With HSE06 on r²SCAN+rVV10 geometries, we obtain for Ge/Ce co-substituted Pca2₁ Hf0.5Zr0.5O2 (Ge on 3.12% of cation sites, Ce on 3.12% of cation sites) (σ = 0, Hf15Zr15GeCeO64 SQS (one configuration), homogeneous P reversal through Pbcm, O anions traversing the metal planes) (remark: not checked against measurements) a switching barrier of 183.3 meV per formula unit.
With r²SCAN+rVV10, we obtain for polar orthorhombic (Pca21) HfO2 with Sr on 6.25% of the cation sites and compensating vacancies on 3.12% of the O sites ((001) film at -2% biaxial strain, one quasi-random Hf30Sr2O62 cell, uniform polarization reversal with the polar and spacer layers swapping roles) (remark: not checked against measurements) a switching barrier of 86.5 meV per formula unit, an energy of the reversed state relative to the start, with the dopants left in place of 70.1 meV per formula unit and a spontaneous polarization (half the charge switched along c) of 52.0 μC/cm².